Computed values

compound & system & functional & remark & area percentage of (11-20) facets [%] & area percentage of (0001) facets [%] & area percentage of (01-12) facets [%] & area percentage of (10-10) facets [%] \\
\hline
Wulff shape of α (corundum, R-3c) Ga2O3 & with water at a chemical potential of -1.0 eV from a free molecule's energy at 0 K, built from the faces (0001), (01-12), (10-10), (11-20) & r2SCAN+rVV10 & not checked against measurements & 26 & 19 & 37 & 18 \\